First-principles data

cubic CsRbInBiI6 [F-43m]; PET-OMat-S (machine-learned potential) (remark: doubtful: the cell and its end members may not have kept one structure); Cs2InBiI6–Rb2InBiI6 mixing energy (Fm-3m endmembers as reference) 0.106 meV atom⁻¹